| formula | symmetry | measured | theory | remark | calculated energy band gap [eV] |
|---|---|---|---|---|---|
| α-Na₂MoO₄ | - | optical gap = 4.57 eV (absorption edge from [F(R)hv]^2 plot, UV-Vis diffuse reflectance) | HSE06 | - | 5.98 |
| double perovskite Ba₂HoRuO₆ | - | - | HSE06 | 4f levels left out | 2.19 |
| Co2Rh5Pt2 | C2/m | - | r2SCAN | - | 0.00 |
| Cs₂EuAt₄ | #139 | - | r²SCAN+rVV10 | - | 1.13 |
| AgBi₃O₆ | #14 | - | HSE06 | - | 2.24 |
| Tl3MnSb2Se6 | C2/m | - | HSE06 | - | 0.00 |
| Tl₃Sr₂USe₆ | #12 | - | r²SCAN+rVV10 | - | 1.22 |
| BaSnP₂Se₈ | #147 | - | HSE06 | - | 0.63 |
| Na₂FeSnS₄ | #82 | NaSn0.5Fe0.5S2 (alloy, trigonal, R-3m): band gap = 1.5 eV (powder) | HSE06 | - | 2.43 |
| RbNaSnF₆ | #60 | - | HSE06 | - | 7.78 |
| Y₄CoIr | #15 | - | r2SCAN | - | 0.00 |
| GeSb₂Se₄ | #160 | - | GW (G0W0 from HSE06) | - | 0.49 |
| Li₂BeSiSe₄ | #82 | - | HSE06 | - | 3.58 |
| La5AgBi3 | P63/mcm | - | r²SCAN+rVV10 | - | 0.00 |
| C₄H₁₄F₂N₂O₁₀P₂U₂ | #2 | - | r²SCAN+rVV10 | - | 2.74 |
| Sc₆TeSe₃S₂ | #12 | - | HSE06 | - | 0.00 |